First-principles data

α-alumina, yttrium–zinc defect pair (Y_Al–Zn_Al), defect charge of -1
functional: DFT (r2SCAN)
Bader charge of Al (one atom 2.8 Å from the defect's centre): 2.52 e
Bader charge of O (one atom 3.0 Å from the defect's centre): -1.63 e
Bader charge of O (one atom 3.1 Å from the defect's centre): -1.64 e
Bader charge of O (one atom 3.2 Å from the defect's centre): -1.59 e
Bader charge of O (one atom 3.4 Å from the defect's centre): -1.62 e
Bader charge of Al (mean over 2 atoms 3.6 Å from the defect's centre): 2.52 e

wurtzite AlN (P63mc), Li on Al's site next to a vacancy of N, charge +1
functional: DFT (r2SCAN)
Bader charge of Al (mean over 2 atoms 3.5 Å from the defect's centre): 2.40 e
Bader charge of Al (mean over 2 atoms 3.8 Å from the defect's centre): 2.40 e
Bader charge of N (one atom 4.0 Å from the defect's centre): -2.40 e
Bader charge of N (one atom 4.1 Å from the defect's centre): -2.40 e
Bader charge of N (one atom 5.3 Å from the defect's centre): -2.43 e